First-principles data

According to optPBE-vdW, chalcopyrite CdSnAs2 (uniaxially strained by +2% along [100], zero transverse strain) has an energy relative to the unstrained cell of 2.135 meV/atom and a uniaxial stress, positive in tension of 1.251 GPa.
At the SevenNet-l3i5+D3(BJ) (machine-learned potential) level, CS2 in Pa-3, No. 205 (under biaxial strain of +1.6% in the (001) plane) shows an energy relative to the unstrained cell of 0.160 meV/atom and a mean in-plane stress, positive in tension of 0.072 GPa.
At the MACE-MPA-0 (machine-learned potential) level, PbGe3SSe3 in Cm, No. 8 (-0.75% axial strain in the [010] direction) shows an energy relative to the unstrained cell of 0.163 meV/atom and a uniaxial stress, positive in tension of -0.280 GPa.
At the SevenNet-0 (machine-learned potential) level, Mn5ZnGa4 in P4/mmm (+2.4% biaxial strain in the (001) plane, other dimensions held) shows an energy relative to the unstrained cell of 9.622 meV/atom and a mean in-plane stress, positive in tension of 4.400 GPa.
At the GFN1-xTB (tight binding) level, Ge7Si in P-4m2 (-2.4% biaxial strain in the (001) plane) shows an energy relative to the unstrained cell of 9.453 meV/atom and a mean in-plane stress, positive in tension of -2.566 GPa.
According to MACE-MPA-0 (machine-learned potential), HfCuPb in Pnma, No. 62 (under biaxial strain of +2% in the (100) plane) (remark: doubtful: it relaxed to a cell whose proportions differ from the given one's by over 8%) has an energy relative to the unstrained cell of 6.725 meV/atom and a mean in-plane stress, positive in tension of 2.537 GPa.
According to MACE-MPA-0 (machine-learned potential), Mn2FePd6 in Fmmm, No. 69 (strained +1.5% in shear between [100] and [010]) (remark: not the ground state) has an energy relative to the unstrained cell of 0.887 meV/atom and a shear stress of 1.257 GPa.
At the MACE-MPA-0 (machine-learned potential) level, Hf2NbAl in Cmcm, No. 63 (-1% axial strain in the [001] direction) shows an energy relative to the unstrained cell of 0.938 meV/atom and a uniaxial stress, positive in tension of -1.591 GPa.
According to MACE-MPA-0 (machine-learned potential), CePt2Zn3 in P6/mmm, No. 191 (under biaxial strain of -1% in the (0001) plane) has an energy relative to the unstrained cell of 1.798 meV/atom and a mean in-plane stress, positive in tension of -1.650 GPa.
At the MEAM (force field) level, L10 PtFe in P4/mmm (+1.6% biaxial strain in the (001) plane) (remark: not the ground state) shows an energy relative to the unstrained cell of 3.844 meV/atom and a mean in-plane stress, positive in tension of 2.809 GPa.
According to PET-MAD-S 1.6 (machine-learned potential), Pd2AuMg in P42/mmc (+1.5% uniaxial strain along [110], other dimensions held) has an energy relative to the unstrained cell of 2.213 meV/atom and a uniaxial stress, positive in tension of 2.842 GPa.
According to DFT-PBEsol, NaLi3Au4Br8 in R-3m, No. 166 (under biaxial strain of +2.4% in the (0001) plane) has an energy relative to the unstrained cell of 1.629 meV/atom and a mean in-plane stress, positive in tension of 0.411 GPa.